[HSE06] wurtzite aluminium nitride [P63mc], aluminum-site lithium complexed with aluminum-site titanium (Li_Al–Ti_Al), charge +1, spin 1, about C1 symmetry, nucleus: Al with 4 N at 1.87 to 1.89 Å, 1.89 Å from the atom with the most spin (remark: the ground state is unsure): ²⁷Al CQ = 4.02 MHz, η = 0.76, site spin magnetisation (Voronoi-cell integration) = -0.001 electrons, s contribution to the site's PAW-sphere spin magnetisation = -0.003 electrons, PAW-sphere p spin population of the atom = -0.004 electrons, Nd↑ − Nd↓ in the atom's PAW sphere = 0.005 electrons
[DD-PBE0 on HSE06 geometries] alpha-aluminum(III) oxide, aluminum-site calcium complexed with oxygen-site chlorine (Ca_Al–Cl_O), charge +1, spin 1/2, about C1 symmetry, nucleus: Al with 6 O at 1.85 to 1.97 Å, 1.87 Å from the atom with the most spin (remark: the sign means little, as η is near 1): ²⁷Al CQ = -1.23 MHz